DFT results

O_Se–V_Se complex with both defects in the same Se plane of free-standing monolayer 2H-MoSe2 by HSE06 hybrid DFT → preferred charge state when the Fermi level lies at the middle of the band gap 0.00 e, upper limit of the stable charge-state range 0.00 e, minimum stable defect charge q_min -1 e
Hf adatom defect in free-standing monolayer h-BN by rev-vdW-DF2 → preferred charge state when the Fermi level lies at the middle of the band gap 0.00 e
substitutional Hf–Se vacancy complex, with Hf at the W site, in freestanding monolayer 2H-WSe2 by rev-vdW-DF2 → preferred charge state when the Fermi level lies at the middle of the band gap -1 e
an adatom of Cu on free-standing monolayer 1T-SnS2 by HSE06 hybrid DFT (remark: a charge is only barely stable) → preferred charge state when the Fermi level lies at the middle of the band gap 1 e, upper limit of the stable charge-state range 1 e, minimum stable defect charge q_min -1 e
an adatom of Au on free-standing monolayer SnSe (puckered) by dielectric-dependent range-separated hybrid r²SCAN → preferred charge state when the Fermi level lies at the middle of the band gap 1 e, upper limit of the stable charge-state range 1 e, minimum stable defect charge q_min -1 e
Au_ad on the Se-terminated surface of free-standing monolayer WSSe (Janus 2H) by dielectric-dependent range-separated hybrid r²SCAN → preferred charge state when the Fermi level lies at the middle of the band gap 0.00 e, upper limit of the stable charge-state range 1 e, minimum stable defect charge q_min -1 e
vacancy of S beside a vacancy of S across the layer in free-standing monolayer 2H-WS2 by dielectric-dependent range-separated hybrid r²SCAN → preferred charge state when the Fermi level lies at the middle of the band gap 0.00 e, upper limit of the stable charge-state range 0.00 e, minimum stable defect charge q_min -1 e
V_Ga in free-standing monolayer GaSe by HSE06 hybrid DFT → preferred charge state when the Fermi level lies at the middle of the band gap -1 e, upper limit of the stable charge-state range 1 e, minimum stable defect charge q_min -1 e
F_S–V_S complex with both defects in the same S plane of free-standing monolayer 2H-MoS2 by rev-vdW-DF2 → preferred charge state when the Fermi level lies at the middle of the band gap 0.00 e
an adatom of Cu on free-standing monolayer 2H-MoTe2 by r²SCAN+rVV10 → preferred charge state when the Fermi level lies at the middle of the band gap 1 e
vacancy of P beside a vacancy of P across the layer in free-standing monolayer phosphorene by r²SCAN+rVV10 → preferred charge state when the Fermi level lies at the middle of the band gap 0.00 e
Al adatom on a freestanding 1T-phase ZrSe2 monolayer by HSE06 hybrid DFT (remark: a further charge may be stable) → preferred charge state when the Fermi level lies at the middle of the band gap 1 e, upper limit of the stable charge-state range 2 e, minimum stable defect charge q_min 0.00 e
Ge_Sn in free-standing monolayer SnO by r²SCAN+rVV10 → preferred charge state when the Fermi level lies at the middle of the band gap 0.00 e
Na adatom on a freestanding 1T-phase HfS2 monolayer by dielectric-dependent range-separated hybrid r²SCAN → preferred charge state when the Fermi level lies at the middle of the band gap 1 e, upper limit of the stable charge-state range 1 e, minimum stable defect charge q_min 0.00 e
O_Te in free-standing monolayer GaTe by r²SCAN+rVV10 → preferred charge state when the Fermi level lies at the middle of the band gap 0.00 e
O_ad on the Se-terminated surface of free-standing monolayer MoSSe (Janus 2H) by HSE06 hybrid DFT → preferred charge state when the Fermi level lies at the middle of the band gap 0.00 e, only thermodynamically stable charge state 0.00 e